{"formula": "hcp Ru(0001) / C2/m Al8Mo3(010) junction", "case": "sequence from the lowest layer up, 14:1 near-coincidence of surface cells, strains within 2.4%, 9° rotation between one crystal's close-packed rows and the next's", "xc": "r2SCAN + Landauer transport", "remark": "this method missed its lab check on sharp joins of pure metals; an idealized interface; sensitive to the cell, as the crystal has few channels; it has moments that may be an artifact", "specific resistance [fΩ m²]": 60.5, "mean electron reflection probability (incident from the lower Ru) [%]": 99.3, "mean electron reflection probability (incident from the upper Al8Mo3) [%]": 51.4, "Landauer conductance per area [×10¹⁵ S/m²]": 0.01245}
{"formula": "hcp Ru bicrystal boundary of symmetric tilt type, GB plane (30-31), tilt axis [1-210]", "xc": "PBEsol + Landauer transport", "remark": "the same calculation in r2SCAN missed its lab check; a lower structure may exist", "specific resistance [fΩ m²]": 0.704, "mean electron reflection probability [%]": 50.6, "Landauer conductance per area [×10¹⁵ S/m²]": 0.7178}
{"formula": "Σ37 (610)[001] symmetric tilt grain boundary in bcc W", "xc": "PBEsol + Landauer transport", "remark": "the same calculation in r2SCAN missed its lab check", "specific resistance [fΩ m²]": 0.671, "mean electron reflection probability [%]": 39.2, "Landauer conductance per area [×10¹⁵ S/m²]": 0.5845}
{"formula": "the C54 TiSi2(001) / 4 atomic planes of Mo2N (fcc metal with ordered N in half of its octahedral holes)(001) / C54 TiSi2(001) junction", "case": "listed from the bottom up, matched at 7:8:7 surface cells, strained by up to 2%, each crystal's close-packed rows turned from the last one's by 14° then 14°, with a the shortest axis and c the longest", "xc": "r2SCAN + Landauer transport", "remark": "this method missed its lab check on sharp joins of pure metals; an idealized interface", "specific resistance [fΩ m²]": 4.21, "mean electron reflection probability [%]": 69.1, "Landauer conductance per area [×10¹⁵ S/m²]": 0.1639}